First-principles data

Task: estimate the GGA-PBE result for a sheet of Ge2AsP (+1.5% biaxial strain in its plane).
Answer: average nearest-neighbour interatomic distance 2.429 Å, z_max − z_min of the atomic positions 4.978 Å, minimum distance from As to its nearest neighbors 2.482 Å and longest As–X distance (X = first-shell neighbor) 2.523 Å

Task: estimate the GGA-PBE result for CuAu-I ordered InGaAs2 in P-4m2 (+1.5% biaxial strain parallel to (001), zero out-of-plane strain).
Answer: average nearest-neighbour interatomic distance 2.581 Å, minimum distance from Ga to its nearest neighbors 2.548 Å and longest Ga–X distance (X = first-shell neighbor) 2.548 Å